r2SCAN predicts that KSrHfTaN4 in P4/nmm has a formation energy from the elements of -1.32 eV/atom.
r2SCAN predicts that monoclinic IrO6Y2 in P21/c has a formation energy from the elements of -2.47 eV/atom.
r²SCAN+D4 gives Ge3I4Br2 in P21/c a formation energy from the elements of -0.38 eV/atom.
r²SCAN+rVV10 predicts that triclinic Mg2Rb4S5 in P1 has a formation energy from the elements of -1.36 eV/atom.
r²SCAN+rVV10 gives orthorhombic AsTe2Zn3 in Pbca a formation energy from the elements of -0.29 eV/atom.
r2SCAN predicts that tetragonal HgNdRuSi in P4/nmm has a formation energy from the elements of -0.67 eV/atom.
r²SCAN+rVV10 predicts that AgAlTe2 in Ibam (no spin) has a formation energy from the elements of -0.35 eV/atom.
optB86b-vdW gives rhombohedral HO4SeY3 in R-3m a formation energy from the elements of -3.05 eV/atom.
r²SCAN+rVV10 predicts that 2H-LiNbSe2 in P63/mmc has a formation energy from the elements of -1.25 eV/atom.
r²SCAN+rVV10 predicts that hexagonal Lu2Se4Zn in P63mc has a formation energy from the elements of -1.71 eV/atom.
HSE06 predicts that Ag2GaAlO4 in Pc has a formation energy from the elements of -1.61 eV/atom.
r2SCAN predicts that monoclinic Hf10La6S20Se6Tl in C2/m has a formation energy from the elements of -1.97 eV/atom.
r2SCAN gives monoclinic CCoMn in P21/c a formation energy from the elements of 0.07 eV/atom.
r2SCAN gives triclinic Ag2CuO4P in P1 a formation energy from the elements of -1.25 eV/atom.
r2SCAN gives triclinic AlMn10N20Si9 in P1 a formation energy from the elements of -1.03 eV/atom.
HSE06+D3 predicts that Rb3Mg2ZnAs3 in Cmcm has a formation energy from the elements of -0.59 eV/atom.
r2SCAN predicts that orthorhombic Hf3N4 in Imma has a formation energy from the elements of -1.86 eV/atom.
r2SCAN predicts that triclinic B8Br2IIr6Pt2 in P-1 has a formation energy from the elements of -0.26 eV/atom.
r2SCAN gives tetragonal Co5Rh6Si in P4/mmm (spin-unpolarized) a formation energy from the elements of 0.10 eV/atom.
HSE06 gives hexagonal Na2NbS2Se2Ta in P-6m2 a formation energy from the elements of -1.22 eV/atom.
r2SCAN predicts that monoclinic Ag3TaTe4 in Pm has a formation energy from the elements of -0.04 eV/atom.
r2SCAN predicts that tetragonal MgTe4Zn3 in I-42m has a formation energy from the elements of -0.68 eV/atom.
r2SCAN gives rhombohedral AsF6K in R-3 a formation energy from the elements of -2.65 eV/atom.
r2SCAN gives hexagonal NiPt2Sb2Sn in P63/mmc a formation energy from the elements of -0.44 eV/atom.
r2SCAN predicts that tetragonal AuTaW2 in P4/nmm has a formation energy from the elements of -0.03 eV/atom.
r2SCAN gives rhombohedral AsB5N4Zr8 in R-3m a formation energy from the elements of -1.40 eV/atom.
r²SCAN+rVV10 gives tetragonal Pd29Se4 in P-42m a formation energy from the elements of -0.07 eV/atom.
r2SCAN gives monoclinic C2WY2 in C2/c a formation energy from the elements of -0.40 eV/atom.
HSE06 predicts that monoclinic KScSe2 in C2/c has a formation energy from the elements of -1.67 eV/atom.
r2SCAN predicts that BaCa2H5F in P4/nmm has a formation energy from the elements of -1.22 eV/atom.
r2SCAN gives alpha-quartz-type AsGaO4 a formation energy from the elements of -1.65 eV/atom. When AsGaO4 (P3121) is measured, the formation enthalpy is -240.6 kcal/mol (298 K).
r2SCAN predicts that hexagonal IrTe2Zr6 in P-62m has a formation energy from the elements of -0.78 eV/atom.